At the r2SCAN meta-GGA level, the (010) face of orthorhombic Ag5Cu [#38] (slab thickness = 4.2 Å) shows a vacuum work function of 4.3 eV. According to WC, the (100) face of monoclinic CaBiS2Cl [#12] (slab thickness = 13.2 Å) has a conduction band minimum below the vacuum level of 4.2 eV. At the M06-SX level, Ge_In (next to 3 As and 1 Sb) in trigonal In2Al6AsSb7 [#156] (1 out of 6) (remark: doubtful) shows a total magnetic moment per cell of 0.500 μB and a max. atomic spin moment m_s of 0.048 μB. According to OFR2, a neutral O interstitial in NiGaSn [F-43m] (24-atom cell) has a D(E) averaged from about 0.4 eV below to about 0.4 eV above E_F of 0.417 states/eV per atom. At the MACE-MPA-0 (machine-learned potential) level, a neutral Ni-on-Mn antisite in MnNi6Zn [P4/mmm] (32-atom cell, from the pure elements) shows a formation energy of 0.7 eV. At the r2SCAN meta-GGA level, the (010) face of orthorhombic Y2ScN3 [#71] (slab thickness = 9.5 Å) shows a conduction band minimum below the vacuum level of 2.7 eV. At the r2SCAN-L level, neutral Vac_Pd (site 4 of 4) in tetragonal Mg2TaPd9 [#123] (24-atom host supercell, chemical potentials taken from the elemental phases) (remark: doubtful: it includes the strain energy of another functional's geometry) shows a formation energy of 1.6 eV. According to BEEF-vdW, Te_P (9-fold site) in orthorhombic Pd2P [#36] (with 12.5% tellurium) has a D(E) averaged from about 0.4 eV below to about 0.4 eV above E_F of 0.345 states/eV per atom. According to MACE-MPA-0 (machine-learned potential), neutral Vac_Ni (site 1 of 2) in tetragonal NbNi4Al5 [#123] (40-atom host supercell, chemical potentials taken from the elemental phases) has a formation energy of 1.2 eV. At the r2SCAN meta-GGA level, the (311) face of A15 tungsten (slab thickness = 5.9 Å) shows a vacuum work function of 4.4 eV. In experiments on W (bcc, Im-3m), the work function is 4.5 eV (single crystal, (311) face, probe-hole field emission microscopy). At the rMGGAC level, Cl_S (site 1 of 2) in orthorhombic arsenic monosulfide (AsS) [#19] (1 out of 16) shows a calculated maximum gap around the Fermi energy of 0.881 eV and a calculated HOMO-LUMO gap of 0.000 eV. As measured, undoped AsS (realgar, P21/c) has a band gap of 2.5 eV. At the PET-MAD-S 1.6 (machine-learned potential) level, In substituting for Si (next to 4 Ir and 1 Si) in La2Ir3RhSi4 [C222] (1 in 12) shows an energy of substitution of 1.7 eV.